DFT results

Within r2SCAN+rVV10, hexagonal CaPd₂Al₃ (P6/mmm) is found to have a net magnetization of 0.00 μB/atom.

orthorhombic LiMg₂AlS₄ (Cmmm) was studied in r2SCAN, where its net magnetization equals 0.00 μB/atom.

rhombohedral Li₄MgSb₂ (R-3m) was studied in r2SCAN, where its net magnetization equals 0.00 μB/atom.

Within r2SCAN+rVV10, monoclinic TlGeCl₃ (P2₁/m) is found to have a net magnetization of 0.00 μB/atom.

Mn3SbN (P-4m2) was studied in r2SCAN, where its net magnetization equals 0.00 μB/atom.

Within r2SCAN, tetragonal RbZn₂As₂H (I4mm) is found to have a net magnetization of 0.00 μB/atom.

Within r2SCAN, rhombohedral Al₂BC (R-3m) is found to have a net magnetization of 0.00 μB/atom.

Within r2SCAN, cubic MgNi₆CuN₂ (Fm-3m) (remark: the magnetic order is undecided) is found to have a net magnetization of 0.10 μB/atom.

Within r2SCAN, monoclinic BiScO₄ (C2/c) is found to have a net magnetization of 0.00 μB/atom.

Within r2SCAN, tetragonal CaPd₂P₂ (I4/mmm) is found to have a net magnetization of 0.00 μB/atom.

hexagonal MoBe₂C₂ (P6₃/mmc) was studied in r2SCAN, where its net magnetization equals 0.00 μB/atom.

Within r2SCAN, hexagonal YMgPd (P-62m) is found to have a net magnetization of 0.00 μB/atom.

trigonal Bi₂Mg₂Te₅ (P-3m1) was studied in r2SCAN+rVV10, where its net magnetization equals 0.00 μB/atom.

trigonal Be₄P₂Te (P3m1) was studied in HSE06, where its net magnetization equals 0.00 μB/atom.

Within PBEsol, tetragonal BiPaO₄ (I4₁/amd) is found to have a net magnetization of 0.00 μB/atom.

Within r2SCAN, rhombohedral Li₃Ir₂Sn₃ (R3m) is found to have a net magnetization of 0.00 μB/atom.

cubic AcHO (P-43m) was studied in r2SCAN, where its net magnetization equals 0.00 μB/atom.

Within r2SCAN+rVV10, triclinic ordered Rb₃.₅Na₀.₅ZnO₃ (P-1) is found to have a net magnetization of 0.00 μB/atom.

monoclinic LiLaGeSe₄ (P2₁) was studied in PBEsol, where its net magnetization equals 0.00 μB/atom.

PbSnF2 (P63/mmc) was studied in r2SCAN+rVV10, where its net magnetization equals 0.00 μB/atom.

Cs2KInCl6 (C2/m) was studied in r2SCAN, where its net magnetization equals 0.00 μB/atom.

Within r2SCAN, Sc3SbO7 (R-3c) is found to have a net magnetization of 0.00 μB/atom.

cubic YB₆ (Pm-3m) was studied in r2SCAN, where its net magnetization equals 0.00 μB/atom.

orthorhombic LiCu₄Br₅ (Imm2) was studied in r2SCAN, where its net magnetization equals 0.00 μB/atom.

Within r2SCAN, CsNa(IO3)2 (R3) is found to have a net magnetization of 0.00 μB/atom.

monoclinic NaAlSeS (C2/c) was studied in r2SCAN, where its net magnetization equals 0.00 μB/atom.

monoclinic ordered AgGaTe₀.₅Se₁.₅ (C2) was studied in HSE06+D3, where its net magnetization equals 0.00 μB/atom.

hexagonal SrCuAs (P6₃/mmc) was studied in r2SCAN, where its net magnetization equals 0.00 μB/atom.

Within r2SCAN+rVV10, Rb3(PF6)2I (R-3c) is found to have a net magnetization of 0.00 μB/atom.

tetragonal OsGa₂Ge (P4₂/mnm) was studied in r2SCAN, where its net magnetization equals 0.00 μB/atom.

Within PBE, rhombohedral Sc₂TiSb₃ (R-3m) is found to have a net magnetization of 0.00 μB/atom.

Ba3CaMoO7 (P2/m) was studied in r2SCAN, where its net magnetization equals 0.00 μB/atom.